Computed values

- reduced-density amorphous InGaZnO4 (ρ = 4.75 g cm⁻³), Zn atom (bonded to 4 O; 3.23 Å from the defect) at an O vacancy holding one H (charge +1; as H on metal; the missing O was bonded to 1 In and 2 Ga; nearest metals In at 2.0 Å, Ga at 2.7 Å, Ga at 2.9 Å, Zn at 3.2 Å and Zn at 3.3 Å): r2SCAN (remark: not checked against measurements; a learned potential made the glass; includes a lasting rearrangement of the glass; without the cell's charged background, about 0.2 eV higher per unit of positive charge; with the core hole its sign may differ) initial-state chemical shift of the Zn 1s binding energy from its mean in the defect-free film 0.21 eV, initial-state Zn 1s core-level binding energy shift relative to the same atom in the defect-free structure 0.12 eV